Simulation summary

At the transition-state theory on HSE06-D3(BJ)//r2SCAN+rVV10 level, RuO4 adsorbed on a full inhibitor layer of butyltrihydroxysilane (bound by Si(nBu)(OH)3 + NH2* → SiC4H11O3* + NH3; 3.4 per nm²), less one molecule per cell, on a-Si3N4 with an areal density of 4.3 per nm² for NH2 and 4.3 per nm² for NH (1.16 nm² cell) (remark: not checked against measurements; one patch of a glass that a learned potential made; the reference layer relaxed to a lower form; the slab has a lower form; with estimated vibrations) shows an Arrhenius activation energy of molecular desorption at 250 °C of 0.70 eV, a log10[k_des,mol (s⁻¹)] at 150 °C of 7.1, a log10[k_des,mol (s⁻¹)] at 250 °C of 8.7 and a log10[k_des,mol (s⁻¹)] at 350 °C of 9.7.
According to r2SCAN + T-matrix, Ba on Si's site in 3C-SiC in F-43m (charge +2, 4 unpaired electrons) (remark: not checked against measurements; the defect's scattering is probably a little low; a weak resonance can come from the cell's size; leaves out scattering by the defect's spin or reorientation) has a resonance frequency for phonon scattering of 3.1 THz.
At the transition-state theory on rev-vdW-DF2//r2SCAN+rVV10 level, H2 adsorbed on amorphous SiO2 with 4.1 OH per nm², carrying the product of O-H* + RuCp2 → O-Ru(C5H5)* + CpH (1.45 nm² cell, gas at 10 Pa) (remark: not checked against measurements; one patch of a glass that a learned potential made; the precursor's own reaction is doubtful; the slab has a lower form) shows a log10 of the equilibrium fractional coverage of the molecular (non-dissociated) precursor state at 250 °C, ignoring its reactions of -7.9.
At the rev-vdW-DF2 level, the reaction RhCl(PF3)2* + B* → Rh(PF3)2* + BCl* on Rh(211) (remark: this method puts whole depositions too far uphill; a bond is so stretched that an adsorbate may be little more than its pieces) shows an energy change of the surface reaction, each species adsorbed on its own of -0.02 eV.
According to rev-vdW-DF2//r2SCAN+rVV10, the removal of one surface atom as NH3(g) on NH2/NH3-terminated AlN(0001) (3:1, one ligand on every top Al) after HF adsorption at 4.0 nm⁻² (1.00 nm² cell) (remark: not checked against measurements; an upper bound; the polar slab has an unscreened field) has a ΔE_removal at the most favorable site found, with any ligands drawn from the surface of 0.39 eV.
According to CCSD(T)//PBE0-D3(BJ), the gas-phase reaction SiMe(OMe)3 + HF → SiMeF(OMe)2 + MeOH (remark: not checked against measurements) has an enthalpy of reaction at 298 K of -41.0 kJ/mol.
According to r²SCAN, a carbon-on-oxygen substitution complexed with a nitrogen-on-oxygen substitution in monoclinic HfO2 in P2_1/c, #14 (charge +3, on the O site with 3 Hf at 2.04 to 2.14 Å) has a q_Bader(O) for one atom 3.7 Å from the defect center of -1.32 e and a q_Bader(O) for one atom 3.9 Å from the defect center of -1.32 e.
According to LC-ωPBE-D3(BJ)/SMD//B3LYP-D4, the reaction Si(GeH3)2(SiH3)-H + F⁻ (Si-H cleavage, aqueous, SiGe cluster model) (3 further explicit waters, etchant at 1 mol/L, associative path) (remark: this method missed its lab check) has a maximum Gibbs energy rise from the reactants or any minimum to a later transition state at 25 °C of 135.5 kJ/mol and a log10 k (Eyring, per bond, k in s⁻¹, 25 °C, 1 M etchant) of -11.0.
At the HSE level, an O atom (bonded to 1 Ge at 1.73 Å and 2 Hf at 2.11 to 2.37 Å; 1.1 Å into the amorphous HfO2 from the interface) in a stack of HfO2 on Ge(001) (remark: one small model of the interface) shows a q_O (IAO, ground state) of -0.78 e.
At the rev-vdW-DF2//r2SCAN+rVV10 level, the reaction [C7H5O]* + Ru(tmm)(CO)3 → [C7H5O]Ru(tmm)(CO)2* + CO (Ru(tmm)(CO)3 = tricarbonyl(trimethylenemethane)ruthenium) at a full inhibitor layer of benzaldehyde (bound by benzaldehyde → C7H5O* + ½ H2; 2.5 per nm²), less one molecule per cell, on bare Ru(0001) (1.57 nm² cell) (remark: not checked against measurements) shows an energy of the transition state with respect to the separated reactants of 1.09 eV, a ΔE‡ (from the adsorbed state) of 1.74 eV, a ΔE, separated reactants → adsorbed products of -0.84 eV and an E(separated products) − E(separated reactants) of 0.95 eV.
According to B2GP-PLYP-D3(BJ)//ωB97X-D3(BJ), the gas-phase dissociative ionization e⁻ + ZnH → Zn⁺ + H + 2 e⁻ (remark: not checked against measurements) has a thermodynamic threshold (T = 0 K) of 10.10 eV.
At the HSEsol level, a hydrogen interstitial defect complexed with a hydrogen interstitial defect in cuprite Cu2O (in its lowest form at each charge) (remark: not checked against measurements) shows a charge-state +1 relaxation volume, Fermi level pinned to the valence band edge of 13.9 Å3 and a relaxation volume in charge state +1 with the Fermi level at the conduction band minimum of 17.6 Å3.
According to r2SCAN-D4//ωB97X-D3(BJ), dissociative ionization of gaseous C2H5I by electron impact to give rearranged CH2ICH2⁺, neutral H and 2 outgoing electrons (parent molecule: iodoethane) has a thermodynamic threshold (T = 0 K) of 11.32 eV.
According to HSE06 ΔSCF on r2SCAN geometries, an aluminum-on-gallium substitution complexed with an aluminum-on-gallium substitution in InGaZnO4 in P2/m, #10 (Ga and Zn ordered in rows, charge 0, atom: Al with 5 O at 1.81 to 2.07 Å, part of the defect) (remark: such values missed their lab check, which had only other elements) has an Al 2p binding energy minus that of aluminum substituting for gallium in charge state 0 of 0.04 eV.
At the r²SCAN level, an O atom (bonded to 3 Ga; 3.78 Å from the defect) at an O vacancy holding one H (charge +1; as H on metal; the missing O was bonded to 3 Ga; nearest metals Ga at 1.8 Å, Ga at 2.0 Å, Ga at 2.3 Å, Ga at 3.1 Å and Ga at 3.2 Å) in amorphous Ga2O3 (remark: such values missed their lab check; a learned potential made the glass) shows a ¹⁷O quadrupole coupling constant (C_Q) of 6.38 MHz and a η (EFG) of 0.22.
At the optB88-vdW//rev-vdW-DF2 level, the reaction MoO2I2(g) + H2(g) → Mo(s) + O2(g) + 2 HI(g) (remark: this method missed its lab check, putting depositions too far uphill) shows a ΔE_el for the reaction of 5.68 eV, a reaction free energy at 200 °C with each gas at 1 bar of 4.97 eV, a reaction free energy at 300 °C with each gas at 1 bar of 4.83 eV and a reaction free energy at 400 °C with each gas at 1 bar of 4.70 eV.
At the B2GP-PLYP-D3(BJ)//ωB97X-D3(BJ) level, the gas-phase dissociative electron attachment e⁻ + AlH3(NEtMe2) → AlH3⁻ + NEtMe2 (remark: not checked against measurements) shows a thermodynamic threshold (T = 0 K) of 1.08 eV.
At the HSE06 on r2SCAN geometries level, an O atom (bonded to 1 In and 3 Zn; 3.12 Å from the defect) at an O vacancy holding one H (charge +1; as H on metal; the missing O was bonded to 1 In, 1 Ga and 2 Zn; nearest metals Zn at 2.0 Å, Zn at 2.0 Å, Ga at 2.2 Å, In at 2.9 Å and Zn at 3.1 Å) in amorphous InGaZnO_x (In/Ga/Zn molar ratio 2/1/2) (remark: such values missed their lab check; a learned potential made the glass; includes a lasting rearrangement of the glass) shows a ¹⁷O quadrupole coupling constant (C_Q) of -1.53 MHz.
According to scalar-relativistic r2SCAN, an isolated pair of neutral Rh and Ba atoms (lowest electronic state found, classical scattering by the repulsive part of the potential, Ba striking Rh at rest, by laboratory energy) (remark: not checked against measurements) has a nuclear contribution to the stopping cross section at 233 eV of 584 eV Å², a nuclear contribution to the stopping cross section at 700 eV of 1190 eV Å², a nuclear contribution to the stopping cross section at 2334 eV of 2290 eV Å² and a nuclear contribution to the stopping cross section at 7003 eV of 3730 eV Å².
According to ωB97M-V/SMD//B3LYP-D4 with 12 explicit outer waters, [MoO3(C3H2O4)(H2O)]²⁻(aq) (octahedral, singlet, ligand bound by 2 carboxyl O; ligand, in any protonation state: malonate) has a total IAO charge on the outer water molecules of -0.41 e.
According to r²SCAN, indium vacancy with 3 incorporated hydrogen atoms near the interface of amorphous Al2O3 on amorphous In3GaZn2O8 (2.3 Å into the amorphous In3GaZn2O8 from interface 1) (remark: one site in one model; includes a wider rearrangement of the stack; not checked against measurements) has an E_b (positive = bound) vs. 3 isolated interstitial H atoms 5.3 Å into a-In3GaZn2O8, E_F at the VBM of a-In3GaZn2O8 of -1.36 eV and a binding energy (positive if bound) relative to 3 separate atoms of interstitial H 5.3 Å into the amorphous In3GaZn2O8, Fermi level at the CBM of amorphous In3GaZn2O8 of 1.27 eV.
According to rev-vdW-DF2 on r2SCAN+rVV10 geometries, one Ca atom on a free-standing pristine SnS2 monolayer with the octahedral 1T structure (remark: the same calculation in r2SCAN+rVV10 missed its lab check) has an E_b at the lowest-energy site, relative to the free atom (positive = bound) of 4.82 eV and an energy of the transition state for crossing the sheet, with the free atom as zero of -2.04 eV.
At the r2SCAN on r2SCAN+rVV10 geometries level, paired La_Hf and V_O at the 180° DW on (110) in o-HfO2 (Pca2_1) (with the tetragonal pattern reversed and the polar layers in register, charge +1, defect at (0, 0, 0) and (0.25, -0.25, 0.25) of the non-polar parent's cell, 3-fold O site, one defect per 73 Å² of wall, wall moving with oxygen crossing the cation plane) (remark: not checked against measurements; the wall slides freely from some places; depends on the cell's width; uncorrected for its images' field, which can attract the wall) shows an overall DW propagation barrier across the defect site (easier direction) of 1.436 eV and an overall migration barrier of the domain wall past the defect in the harder direction of 1.437 eV.
According to r2SCAN+rVV10, one Ir atom adsorbed on the W(110) slab with an applied equibiaxial tensile strain of 3% has a closest W separation at the diffusion saddle point (lowest-barrier hop) of 2.38 angstrom, a z_TS − z_top(clean) for the lowest-barrier hop of 1.84 angstrom, a QTAIM (Bader) charge at the saddle point of the lowest-barrier hop of -0.86 e and an adatom local spin magnetic moment, magnitude, by Hirshfeld analysis at the saddle of the minimum-barrier hop of 0.00 Bohr magnetons.